Calculated properties

When BaTa2As2O11 (space group R-3m) (-1.2% biaxial strain in the (11-20) plane) is calculated with r2SCAN meta-GGA, the lowest optical phonon at the zone centre (negative if imaginary) is -91.97 cm⁻¹, the mean electronic relative permittivity is 3.623 and the long-wavelength refractive index (mean over directions) is 1.903.
When orthorhombic SrO3 (space group Aea2, no. 41) is calculated with DFT (PBEsol), the lowest optical phonon at the zone centre (negative if imaginary) is 57.21 cm⁻¹, the mean electronic relative permittivity is 3.119 and the long-wavelength refractive index (mean over directions) is 1.766.
When SrSiO3 (space group Pm-3m) is calculated with DFT-LDA, the lowest optical phonon at the zone centre (negative if imaginary) is 253.5 cm⁻¹.
When tetragonal GdOF (space group P4/nmm, no. 129) is calculated with DFT (PBEsol), the lowest optical phonon at the zone centre (negative if imaginary) is 88.62 cm⁻¹.
We ran MACE-MPA-0 (machine-learned potential) on orthorhombic Sr2Ru4Si2AsP (space group Amm2, no. 38) (-3% uniaxial strain along [010]) and found that its lowest optical phonon at the zone centre (negative if imaginary) is 94.23 cm⁻¹.
We ran DFT (PBEsol) on trigonal Mg5ZnO6 (space group P-3m1, no. 164) (at 20 GPa) and found that its lowest optical phonon at the zone centre (negative if imaginary) is 123.2 cm⁻¹, its mean lattice thermal conductivity at 300 K is 30.42 W/(m K), its lattice thermal conductivity across the c axis at 300 K is 36.22 W/(m K), its lattice thermal conductivity along the c axis at 300 K is 18.83 W/(m K) and its mean lattice thermal conductivity at 300 K with a single isotope of each element is 33.62 W/(m K).
When trigonal Mo4S5Se3 (space group P3m1, no. 156) is calculated with r²SCAN+D3(BJ), the lowest optical phonon at the zone centre (negative if imaginary) is 19.89 cm⁻¹.
When trigonal ScSnIO6 (space group P312, no. 149) is calculated with WC (remark: doubtful: it relaxed to a cell whose proportions differ from the given one's by over 8%), the lowest optical phonon at the zone centre (negative if imaginary) is 83.70 cm⁻¹.
When tetragonal AgHg2AlTe4 (space group I-42m, no. 121) (at 1.5 GPa) is calculated with DFT (PBEsol), the lowest optical phonon at the zone centre (negative if imaginary) is 19.29 cm⁻¹.
We ran HSE06 hybrid DFT on rhombohedral Ta2Ni3Ir (space group R-3m, no. 166) (on the lattice of Ta2CoNi3) and found that its lowest optical phonon at the zone centre (negative if imaginary) is -71.93 cm⁻¹.
We ran HSE06+D3(BJ) on trigonal Ga2SeS (space group P3m1, no. 156) (+1.5% uniaxial strain along [1-100], other dimensions held) and found that its lowest optical phonon at the zone centre (negative if imaginary) is 23.20 cm⁻¹.
When cubic HfIr3 (space group Pm-3m, no. 221) (at 2 GPa) is calculated with DFT-LDA, the lowest optical phonon at the zone centre (negative if imaginary) is 140.2 cm⁻¹.
We ran DFT (PBEsol) on Hf2ZnGa (space group Fm-3m) and found that its lowest optical phonon at the zone centre (negative if imaginary) is 126.2 cm⁻¹.
When orthorhombic Au3SF2 (space group Immm, no. 71) (+0.8% uniaxial strain along [100]) is calculated with r²SCAN+D3(BJ), the lowest optical phonon at the zone centre (negative if imaginary) is -74.22 cm⁻¹.
We ran DFT (PBEsol) on ZrO2 (space group P42/nmc) (+1.5% shear strain between [100] and [001]) and found that its lowest optical phonon at the zone centre (negative if imaginary) is 115.9 cm⁻¹, its mean electronic relative permittivity is 5.586 and its long-wavelength refractive index (mean over directions) is 2.364. In experiments on ZrO2 (tetragonal, P42/nmc), the refractive index is 2.05 (film, visible region, approximate). In experiments on unstrained ZrO2 (tetragonal, P42/nmc), the electronic permittivity is 4.9 (average over directions).
We ran DFT (PBEsol) on rhombohedral MgBeZn2Te4 (space group R3m, no. 160) (-1.6% biaxial strain in the (10-10) plane) and found that its lowest optical phonon at the zone centre (negative if imaginary) is 29.28 cm⁻¹.